strontium magnesium bismuth iodide SrMgBiI (R-3m, no. 166) by r²SCAN+rVV10 → in-plane (ab) hole effective mass 0.61 m₀